AlIr in Pm3̄m, cubic, interstitial S (Sᵢ), lowest-energy site, S coordinated by 2 Al and 3 Ir by r²SCAN (remark: the real crystal is probably full of vacancies, unlike this ideal one) => shortest S-Al distance 2.07 Å, shortest S-Ir distance 2.14 Å, distance of S from the nearest ideal Ir site 1.58 Å
sulfur replacing ruthenium at a Σ5 (310)[001] symmetrical tilt boundary in CsCl-structured RuAl, solute coverage of 1.18 nm⁻² by r²SCAN => shortest S-Al distance 2.28 Å, shortest S-Ru distance 2.28 Å, Bader charge of the S solute -1.05 e, expansion normal to the boundary, relative to the clean one 0.06 Å